1. ordered Hf0.5Ti0.5O2 [P2/c, monoclinic], (001) facet, 7.6 Å thick: DFT-r2SCAN ionization energy 6.31 eV
2. ordered SnS0.5Se0.5 [P21/m, monoclinic], 2D sheet, 2L: DFT (LDA) ionization energy 4.59 eV